When the (21-31) surface of Hf6ON2 in P-31m is calculated with r2SCAN+rVV10, the specific surface energy is 2.30 J m-2.

When a dilute Be solute in FeSi in Pm-3m is calculated with DFT (r2SCAN), the solution enthalpy ΔH_sol of beryllium is -1.11 eV, the E_sol(Be) at the solubility limit is -0.83 eV and the Be solute misfit volume ΔV is -3.8 Å^3.

When BaHCl3 in P21/m is calculated with an estimate of Ce³⁺'s light (r2SCAN+U ΔSCF and a learned potential's force constants, scaled to measurement), the estimated E_em (Ce³⁺, 5d→4f) is 3.59 eV.

When Cs1 F4 Tl1 in Pbcm, no. 57 is calculated with hybrid DFT (HSE06), the calculated band gap E_g is 4.57 eV.